With r2SCAN, with independent particles, we obtain for IrNiLa2Si2 in Imm2, orthorhombic (gap: HSE06, wavelength: 248, period: 100, width: 30, height: 150) a film's refractive index n at 248 nm of 2.05 and a film's extinction coefficient k at 248 nm of 1.83.
Calculations on Al4MnC2 in C2/m, monoclinic (gap: HSE06, wavelength: 248, period: 100, width: 30, height: 150) with r2SCAN, with independent particles yield a film's refractive index n at 248 nm of 2.11 and a film's extinction coefficient k at 248 nm of 1.67.